With r2SCAN, we obtain for NbTi3Si2Ge2 (No. 47) (uniaxially strained by -1% along [001]) a lattice parameter a of 3.650 angstrom, a cell parameter along the b axis of 4.599 angstrom, a lattice constant c of 7.406 angstrom, a density ρ of 5.848 g/cc, a mean NN distance of 2.593 angstrom and a minimum distance from Ti to its nearest neighbors of 2.576 angstrom.

With PBEsol, we obtain for Sr5Bi3 (No. 193) (uniaxially strained by -0.75% along [11-20]) a lattice parameter a of 9.634 angstrom, a lattice constant c of 7.425 angstrom, a density ρ of 5.954 g/cc, a mean NN distance of 3.346 angstrom, a minimum distance from Sr to its nearest neighbors of 3.295 angstrom and a d_max from Sr to its first coordination shell of 4.104 angstrom. Measurements on unstrained Sr5Bi3 (Mn5Si3 type, P63/mcm) find a = 9.63, c = 7.67 Å and a density of 5.77 g/cm³ (X-ray diffraction).

Calculations on a two-dimensional (2D) nanosheet of Cd2BiI with HSE06 (remark: doubtful) yield an electron affinity (EA) of 3.95 eV.

Calculations on HgZn4S5 (No. 119) with PBE yield a calculated E_g (direct) of 1.180 eV.

Calculations on Sr6GaAs5 (No. 193) with PBE yield a calculated electronic band gap of 0.60 eV.

Calculations on vacancy-ordered double perovskite Cs2HfCl6 with PBE yield an atomic volume of 34.6 Å3/atom.

Calculations on HfNbC2 (No. 123) with RPBE yield a calculated electronic band gap of 0.00 eV.

With PBEsol+U, we obtain for MnS (No. 166) (with the lattice vectors of MnSe) a calculated electronic band gap of 2.00 eV.